Simulation summary

Crystal  Symmetry  System  Method  Result
rhombohedral Bi<sub>3</sub>InTe<sub>6</sub>  R3m, no. 160  Sb-on-Te substitution  the study of a defect (r2SCAN+rVV10, against HSE06's band edges)  E<sub>f</sub>(defect) at E<sub>F</sub> = (E<sub>V</sub> + E<sub>C</sub>)/2 for the most favorable chemical potentials 0.64 eV
Cd3Se2S  Cc  interstitial Ag  the study of a defect (r2SCAN+rVV10, against HSE06's band edges)  E<sub>f</sub>(defect) at E<sub>F</sub> = (E<sub>V</sub> + E<sub>C</sub>)/2 for the most favorable chemical potentials 0.65 eV; interstitial formation energy at mid-gap (elemental reference) 0.65 eV
Bi3O2S3  I4/mmm  interstitial Cd  the study of a defect (r2SCAN+rVV10, against HSE06's band edges)  E<sub>f</sub>(defect) at E<sub>F</sub> = (E<sub>V</sub> + E<sub>C</sub>)/2 for the most favorable chemical potentials 2.01 eV; interstitial formation energy at mid-gap (elemental reference) 0.84 eV
cubic ordered CdTe<sub>0.75</sub>Se<sub>0.25</sub>  P-43m, no. 215  N-on-Te substitution  the study of a defect (r2SCAN+rVV10, against HSE06's band edges)  E<sub>f</sub>(defect) at E<sub>F</sub> = (E<sub>V</sub> + E<sub>C</sub>)/2 for the most favorable chemical potentials 2.82 eV
GeAs4Te7  P-3m1  Mg on As's site  the study of a defect (r2SCAN+rVV10, against HSE06's band edges)  E<sub>f</sub>(defect) at E<sub>F</sub> = (E<sub>V</sub> + E<sub>C</sub>)/2 for the most favorable chemical potentials -0.01 eV
monoclinic Ga<sub>4</sub>SiO<sub>8</sub>  C2/m, no. 12  interstitial F  the study of a defect (r2SCAN, against HSE06's band edges)  E<sub>f</sub>(defect) at E<sub>F</sub> = (E<sub>V</sub> + E<sub>C</sub>)/2 for the most favorable chemical potentials 1.88 eV; interstitial formation energy at mid-gap (elemental reference) -0.87 eV
HfGe2O6  C2/c  interstitial Li  the study of a defect (r2SCAN, against HSE06's band edges)  E<sub>f</sub>(defect) at E<sub>F</sub> = (E<sub>V</sub> + E<sub>C</sub>)/2 for the most favorable chemical potentials -0.82 eV; interstitial formation energy at mid-gap (elemental reference) -3.13 eV
cubic ordered Sr<sub>0.75</sub>Ca<sub>0.25</sub>O  Pm-3m, no. 221  interstitial Zn  the study of a defect (r2SCAN, against HSE06's band edges)  E<sub>f</sub>(defect) at E<sub>F</sub> = (E<sub>V</sub> + E<sub>C</sub>)/2 for the most favorable chemical potentials 2.61 eV; interstitial formation energy at mid-gap (elemental reference) 2.58 eV
HfTiO4  P-1  interstitial O  the study of a defect (r2SCAN, against HSE06's band edges)  E<sub>f</sub>(defect) at E<sub>F</sub> = (E<sub>V</sub> + E<sub>C</sub>)/2 for the most favorable chemical potentials 2.29 eV; interstitial formation energy at mid-gap (elemental reference) 1.19 eV
4H-SiC  -  vanadium-on-Si substitution  the study of a defect (r2SCAN, against HSE06's band edges)  E<sub>f</sub>(defect) at E<sub>F</sub> = (E<sub>V</sub> + E<sub>C</sub>)/2 for the most favorable chemical potentials 2.74 eV; E<sub>form</sub> (lowest-energy defect site, midgap E<sub>F</sub>, growth conditions favouring the defect) 2.74 eV
orthorhombic CsAuTe  Pmma, no. 51  Au monovacancy  the study of a defect (r2SCAN+rVV10, against HSE06's band edges, with one trapped carrier's self-interaction removed)  E<sub>f</sub>(defect) at E<sub>F</sub> = (E<sub>V</sub> + E<sub>C</sub>)/2 for the most favorable chemical potentials 0.33 eV
orthorhombic CuGaSeS  I2<sub>1</sub>2<sub>1</sub>2<sub>1</sub>, no. 24  Bi-on-Se substitution  the study of a defect (r2SCAN, against HSE06's band edges)  E<sub>f</sub>(defect) at E<sub>F</sub> = (E<sub>V</sub> + E<sub>C</sub>)/2 for the most favorable chemical potentials 1.61 eV